Simulation summary

Formula; Symmetry; Case; Method; Remark; Result
PdAu2Zn6; C2/m; (001) face, 7.8 Å slab; r2SCAN meta-GGA; -; density of electronic states g(E) within roughly 0.2 eV on either side of the Fermi level 0.287 states/eV per atom
HgGa2Se2; -; thin film exposing the (010) face, film thickness ca. 9 Å, Miller–Bravais indices {11-20} in the hexagonal parent, Te substitution at the outermost Se positions; GGA-PBEsol; -; "average nearest-neighbor distance 2.589 Å; out-of-plane distance between the outermost atoms 8.226 Å; separation between a replacement atom and the closest atom in the rest of the thin film 2.503 Å"
Sc4Sb3Te; Cmmm; Hf substituting for Sc (next to 5 Sb and 1 Te), 1 in 16; r2SCAN+SOC; doubtful: it includes the strain energy of another functional's geometry; substitutional energy 1.46 eV
TiV2Ru; F-43m; neutral Ti vacancy, 32-atom cell, from the pure elements; PET-OMAD-S (machine-learned potential); -; ΔEf 3.18 eV
Zr5Te4; I4/m; -; SG4; doubtful: it includes the strain energy of another functional's geometry; formation energy per atom -0.93 eV/atom
Y2AgNi3Ge4; C222; hafnium replacing yttrium, 1 of 6 replaced; r2SCAN meta-GGA; -; substitutional energy 1.62 eV
PtIn2; Fm-3m; arsenic replacing platinum, 1 of 8 replaced; DFT-LDA; -; density of electronic states g(E) within roughly 0.4 eV on either side of the Fermi level 0.348 states/eV per atom
K2NiO2; I4/mmm; -; HSE06 hybrid DFT; -; formation energy per atom -1.32 eV/atom